r²SCAN predicts that the 193Ir Mössbauer spectrum of La2ScIr4As3 [P-4m2] has a mean isomer shift against Ir metal of -0.29 mm/s.